DFT results

Task: estimate the HSE06 result for MgCd₂Zn₃O₆ (space group P3m1) (ε_biax = +2% in the (0001) plane).
Answer: computed band-gap energy 1.66 eV

Q: What does r²SCAN give for Sc₂Cd₃SnO₈ (space group Cm) ([001] axis strained by +3%, remaining dimensions unchanged) (remark: doubtful)?
A: The ΔE vs. the undeformed cell is 6.820 meV/atom.

Task: estimate the PBEsol result for Fe2CoNi (space group Pmmm) (+3% biaxial strain in the (100) plane).
Answer: magnetic moment 1.83 μ_B/atom

Task: estimate the LDA result for CoB (space group Cmcm).
Answer: DOS at the Fermi level 0.316 states/eV per atom and average Fermi velocity 3.452 10⁵ m/s

Q: What does PBEsol give for Cd₄Se₃Te (space group Cm) (strained +1.12% in shear between [010] and [100])?
A: The ΔE vs. the undeformed cell is 0.128 meV/atom and the τ is 0.123 GPa.

Q: What does PBE give for TiGe (space group F-43m) (on the lattice of SnGe)?
A: The computed lowest direct band-gap energy E_dir is 0.426 eV.

Q: What does PBE give for PtNi₂ (space group I4/mmm)?
A: The magnetic moment is 0.56 μ_B/atom.

Q: What does PET-OMat-S (machine-learned potential) give for Na₂Zn₂CSe (space group P4mm) (-1.2% axial strain in the [001] direction)?
A: The ΔE vs. the undeformed cell is 0.658 meV/atom and the σ (uniaxial, tension positive) is -0.887 GPa.

Q: What does PBE give for SrNbRu₂Si₂ (space group P4mm)?
A: The computed band-gap energy is 0.00 eV.

Q: What does PET-OMat-S+D3(BJ) (machine-learned potential) give for Si₂GeO₆ (space group C222) (-0.8% axial strain in the [100] direction)?
A: The ΔE vs. the undeformed cell is 0.314 meV/atom and the σ (uniaxial, tension positive) is -0.888 GPa.

Measurements on GaSb (ZnS type, F-43m) find a formation enthalpy of -41.7 kJ/mol (298 K).
Task: estimate the PBEsol result for GaSb (space group P4/mmm).
Answer: ΔE_f 0.09 eV/atom

Task: estimate the LDA result for NbMoS₃Se (space group P3m1) (remark: doubtful: it includes the strain energy of another functional's geometry).
Answer: ΔE_f -1.14 eV/atom